First-principles data

Task: estimate the r2SCAN result for Sc(SO₄)(OH) (space group C2/c).
Answer: V/N 11.8 Å3/atom

Task: estimate the r2SCAN result for Hf₂RuB₂ (space group P4/mbm).
Answer: occupation n_5d per Hf atom 2.9, occupied Hf 5d band center relative to the Fermi level -3.20 eV, occupation n_4d per Ru atom 7.2, occupied Ru 4d band center relative to the Fermi level -2.99 eV, occupation n_2p per B atom 2.6 and occupied B 2p band center relative to the Fermi level -3.40 eV